Simulation summary

crystal; system; functional; H-Mo distance of the bond formed in the reaction, in the product geometry [angstrom]; O-Si distance of the bond formed in the reaction, in the product geometry [angstrom]
Si(100)-2×1:H, with a single H on every dimer atom; reaction Si-H* + MoO2Br2 → Si-(MoO2Br2·H)*, supercell area of 1.18 nm²; r²SCAN+rVV10; 1.69; 1.66